Computed values

amorphous InGaZnO4 of low density (4.75 g/cm³), O atom (bonded to 1 In and 2 Ga; 3.40 Å from the defect) at interstitial H (charge +1; as a hydroxyl; nearest metals Ga at 2.3 Å, Ga at 2.6 Å, In at 2.7 Å, Ga at 2.9 Å and Ga at 3.1 Å) / r2SCAN meta-GGA (remark: such values missed their lab check; a learned potential made the glass; includes a lasting rearrangement of the glass) / ¹⁷O quadrupole coupling constant (C_Q): 6.13 MHz / η (EFG): 0.21